First-principles data

| Compound | Symmetry | Case | Method | Remark | E_f [eV/atom] | lab value |
|---|---|---|---|---|---|---|
| C1 N1 Ru1 Ti1 | P3m1, trigonal | - | DFT-r2SCAN | - | -0.50 | - |
| O8 Si3 Ti1 | P3, trigonal | - | DFT-PBE | - | -2.84 | - |
| La3 N3 O4 Ta2 | I-4m2, tetragonal | - | DFT-r2SCAN | - | -2.55 | - |
| Rb2PbO3 | Cmcm | - | PBE+D3 | - | -1.34 | - |
| Al4 Bi3 Ga1 O12 | R3, rhombohedral | - | DFT (LDA) | doubtful: it includes the strain energy of another functional's geometry | -2.62 | - |
| AlB5P6 | Amm2 | - | DFT (LDA) | doubtful: it includes the strain energy of another functional's geometry | 0.19 | - |
| Nb1 S3 Se1 Ti1 | P3m1, trigonal | - | rev-vdW-DF2 | - | -1.19 | - |
| Bi1 Ni1 Sb1 Te4 | - | two-dimensional crystal | DFT-PBE | - | -0.07 | - |
| C2 Ge3 | Imm2, orthorhombic | - | DFT (LDA) | - | 0.70 | - |
| Bi1 Fe2 La1 O6 | R3, rhombohedral | - | DFT-PBE | - | -1.82 | - |
| N6 Ta5 V1 | P-6, hexagonal | - | PET-MAD-S 1.6 (machine-learned potential) | - | -1.26 | - |
| Mo1 Rh9 | P-6m2, hexagonal | - | rev-vdW-DF2 | doubtful: it includes the strain energy of another functional's geometry | -0.01 | - |
| SnO2 | R32 | - | DFT-PBE | doubtful | -1.26 | SnO2 (rutile, P42/mnm): formation enthalpy = -138.8 kcal/mol |
| Fe1 O2 Zn1 | C2/m, monoclinic | - | DFT-r2SCAN | not the ground state; doubtful: it includes the strain energy of another functional's geometry | -1.35 | - |
| HgZn2PBi | P4mm | - | DFT (LDA) | - | 0.14 | - |
| Ag3 Cu3 Sn2 | Pmm2, orthorhombic | - | MS2 | doubtful: it includes the strain energy of another functional's geometry | 0.01 | - |